| compound | system | method | remark | overall energy of reaction per atom etched [eV] |
|---|---|---|---|---|
| α-AlF3(01-12) with one extra AlF3 formula unit | reaction Al* + 3 F* + 3 HCOOH(g) → Al(HCOO)3(g) + 3 HF(g) at the added Al atom (originally bonded to 5 F), simulation cell with a 1.92 nm² cross-section parallel to the surface | r²SCAN+rVV10 | this method missed its lab check on which materials etch | 3.30 |